First-principles data

| crystal | symmetry | case | experimental value | theory | remark | result |
|---|---|---|---|---|---|---|
| Nb3ZrCN3 | Pm | -2.4% biaxial strain in the (001) plane | - | PBE | - | density of states within about 0.2 eV of the Fermi energy 0.327 states/eV per atom |
| AuAg2PdIn | R3m | -2.4% biaxial strain in the (0001) plane | - | r²SCAN | - | atomic volume 17.5 Å3/atom |
| bismuth telluride chloride | P6_3mc | -0.75% uniaxial strain along [0001] | - | rVV10 | - | hole effective mass (harmonic mean over directions) 0.636 m₀; strain energy 0.122 meV per atom; longitudinal stress in uniaxial tension (+) or compression (−) -0.155 GPa |
| CoW7 | Im-3m | - | - | PBEsol | - | formation enthalpy 0.12 eV/atom |
| tungsten trisulphide | P4/nmm | - | - | PBEsol | - | bulk elastic modulus 36 GPa |
| Ni2CdBr6 | - | 2D sheet, -1% uniaxial strain in its plane, at right angles to a shortest lattice vector | - | PBEsol | - | largest atomic spin magnetic moment 1.339 Bohr magnetons; strain energy 0.596 meV per atom; uniaxial stress as force per unit width (positive for tension) -0.399 N/m |
| Y2CaS4 | Fd-3m | - | - | PET-OMAD-S+D3(BJ) (machine-learned potential) | without LO-TO splitting | top zone-centre optical mode 333 cm⁻¹ |
| cubic zinc(II) selenide | - | -1% biaxial strain in the (001) plane | unstrained ZnSe (zincblende, F-43m): band gap = 2.67 eV | GW (G0W0@PBEsol) | - | computed minimum direct band gap 2.075 eV |